Computed values

BaPdCu₅P₂ (barium palladium copper phosphide) in P4/mmm; DFT (r2SCAN); nearest-neighbour Cu–P distance 2.28 Å; nearest-neighbour Pd–Cu distance 2.58 Å; nearest-neighbour Ba–Cu distance 3.47 Å